TaAu4 (I4/m) was studied in DFT (r2SCAN), where its theoretical density equals 18.61 g cm⁻³, its energy above the lowest-energy combination of other phases equals 89 meV per atom, its cohesive energy of the solid equals 4.26 eV per atom and its DOS at E_F equals 0.67 per eV per atom. Within r2SCAN+rVV10, Lu2Ni2Pb (No. 141) is found to have a theoretical density of 11.61 g cm⁻³, an energy above the lowest-energy combination of other phases of 10 meV per atom, a cohesive energy of the solid of 4.94 eV per atom and a DOS at E_F of 0.52 per eV per atom.